Computed values

A S-for-C substitution (S_C) in hexagonal WC (1-in-18 replacement) was studied in hybrid DFT (HSE06) (remark: doubtful: it includes the strain energy of another functional's geometry), where its substitution energy equals 0.86 eV.